First-principles data

Zn3Si2GeN6 (space group P31m), In substituting for Si, 1 in 6 | PBE | computed energy of the lowest unoccupied state relative to the highest occupied state 0.000 eV
SnGe7 (space group P3m1, trigonal), neutral Ge vacancy defect (VGe) (site 5 of 7), 32-atom cell | PBE | computed energy of the lowest unoccupied state relative to the highest occupied state 0.000 eV